crystal & case & theory & remark & Bader atomic charge q(N) in the electronic ground state [e] & net Bader charge of the core-ionized nitrogen atom, core-hole charge included [e] \\
\hline
β-Si3N4 (0001) facet functionalized with NH2 at 6.0/nm² and NH at 6.0/nm² & surface N atom (bonded to H and Si, and to B of the adsorbate; donating an H bond to N; level with the adsorbate-free surface's top heavy atom) beside the adsorbed product of the step N-H* + BCl3 → N-BCl2* + HCl, adsorption density 0.67 nm⁻² & r²SCAN on r²SCAN+rVV10 geometries & the product may have lower forms & -2.00 & -1.60 \\